First-principles data

crystal, symmetry, method, cell volume per atom [A^3/atom]
CmSI, R-3m, r²SCAN+rVV10, 32.5
ZrNbMoN5, P21, r2SCAN, 13.4
LaWN2, P4/mmm, r2SCAN, 14.4
Zr2AlSb2, P1, r²SCAN+rVV10, 21.6
Y3Cu4, R-3, r2SCAN, 19.7
InAlSn, Imm2, r2SCAN, 23.8
RuNbO5, P4/nmm, r²SCAN+rVV10, 13.6
CaCoCrWSe6, P1, r2SCAN, 21.9